{"compound": "tetragonal FeGeSbO6", "space_group": "P42nm", "method": "r2SCAN+U", "bulk modulus [GPa]": 223}
{"compound": "ErIr3B2", "space_group": "P6/mmm", "method": "r2SCAN meta-GGA", "bulk modulus [GPa]": 269}
{"compound": "tetragonal strontium platinum aluminum phosphide Sr2Pt7AlP3", "space_group": "I-4m2", "method": "r2SCAN meta-GGA", "bulk modulus [GPa]": 157}
{"compound": "hexagonal lanthanum gold antimonide LaAuSb", "space_group": "P63/mmc", "method": "r2SCAN+rVV10", "bulk modulus [GPa]": 74}
{"compound": "stannite Ag2ZnSnS4", "method": "r2SCAN meta-GGA", "bulk modulus [GPa]": 62}
{"compound": "NaNi4(CO3)3(OH)3·3H2O", "space_group": "P63", "method": "r2SCAN+U+rVV10", "bulk modulus [GPa]": 70}
{"compound": "monoclinic KH7C3O3", "space_group": "C2/m", "method": "r2SCAN+rVV10", "bulk modulus [GPa]": 26}
{"compound": "orthorhombic intermetallic NiCu3", "space_group": "Pmmn", "method": "r2SCAN meta-GGA", "bulk modulus [GPa]": 179}
{"compound": "ZrTiMo", "space_group": "Imma", "method": "r2SCAN meta-GGA", "bulk modulus [GPa]": 146}
{"compound": "tetragonal intermetallic IrPd3In4", "space_group": "P4/mmm", "method": "r2SCAN meta-GGA", "bulk modulus [GPa]": 148}
{"compound": "SrMgRhCu", "space_group": "R3m", "method": "r2SCAN meta-GGA", "bulk modulus [GPa]": 51}
{"compound": "tetragonal intermetallic ScNi2Pt", "space_group": "P4/mmm", "method": "r2SCAN meta-GGA", "bulk modulus [GPa]": 180}
{"compound": "delafossite SmCuO2", "method": "r2SCAN meta-GGA", "bulk modulus [GPa]": 123}
{"compound": "La6NiBi2", "space_group": "P-62m", "method": "r2SCAN+rVV10", "bulk modulus [GPa]": 45}
{"compound": "tetragonal intermetallic TiFeIn5", "space_group": "P4/mmm", "method": "r2SCAN meta-GGA", "bulk modulus [GPa]": 70}
{"compound": "alluaudite-type NaCo3(HAsO4)2(AsO4)", "method": "r2SCAN+U", "bulk modulus [GPa]": 106}
{"compound": "triclinic BOS", "space_group": "P1", "method": "r2SCAN+rVV10", "bulk modulus [GPa]": 36}
{"compound": "tetragonal strontium titanium niobium oxide SrTi2Nb2O6", "space_group": "P4/mmm", "method": "r2SCAN+U", "bulk modulus [GPa]": 195}
{"compound": "tetragonal intermetallic Zr2CoZn", "space_group": "P4/mmm", "method": "r2SCAN meta-GGA", "bulk modulus [GPa]": 122}
{"compound": "hexagonal ordered Ti2Ga0.5Al0.5C", "space_group": "P-6m2", "method": "r2SCAN meta-GGA", "bulk modulus [GPa]": 149}
{"compound": "tetragonal intermetallic W2FeIr9", "space_group": "P4/mmm", "method": "r2SCAN meta-GGA", "bulk modulus [GPa]": 345}
{"compound": "tetragonal intermetallic Y2NiIn", "space_group": "P4/mmm", "method": "r2SCAN meta-GGA", "bulk modulus [GPa]": 73}
{"compound": "BaTiTeO6", "space_group": "P312", "method": "r2SCAN meta-GGA", "bulk modulus [GPa]": 97}
{"compound": "orthorhombic rubidium tantalum sulfide Rb3TaS4", "space_group": "Pnma", "method": "r2SCAN+rVV10", "bulk modulus [GPa]": 20}
{"compound": "HfTi3Bi2As2", "space_group": "P3m1", "method": "r2SCAN meta-GGA", "bulk modulus [GPa]": 106}
{"compound": "cubic cobalt silicide CoSi64", "space_group": "P-43m", "method": "r2SCAN meta-GGA", "bulk modulus [GPa]": 97}
{"compound": "tetragonal yttrium tantalum rhodium germanide Y2TaRh4Ge3", "space_group": "P-4m2", "method": "r2SCAN meta-GGA", "bulk modulus [GPa]": 158}
{"compound": "orthorhombic scandium cobalt phosphide Sc3CoP2", "space_group": "Pnma", "method": "r2SCAN meta-GGA", "bulk modulus [GPa]": 116}
{"compound": "Na2Cd(SO4)2", "space_group": "C2/c", "method": "r2SCAN meta-GGA", "bulk modulus [GPa]": 48}
{"compound": "rhombohedral yttrium scandium sulfide Y5Sc3S8", "space_group": "R-3m", "method": "r2SCAN meta-GGA", "bulk modulus [GPa]": 101}
{"compound": "orthorhombic lanthanum rhodium iridium germanide La2RhIrGe2", "space_group": "Pmc21", "method": "r2SCAN meta-GGA", "bulk modulus [GPa]": 107}
{"compound": "monoclinic calcium indium germanide CaInGe", "space_group": "C2/m", "method": "r2SCAN meta-GGA", "bulk modulus [GPa]": 49}